When neutral Hg on the Mg site (HgMg) in trigonal ordered Hg0.5Mg0.5S (P3m1) (36-site supercell) is calculated with HSEsol, the calculated maximum gap around the Fermi energy is 1.579 eV and the calculated E_LUMO − E_HOMO is 1.579 eV.
When the (110) surface of MoReS2Te2 (Imm2) (5.0 Å film) is calculated with RPBE, the workfunction is 4.44 eV.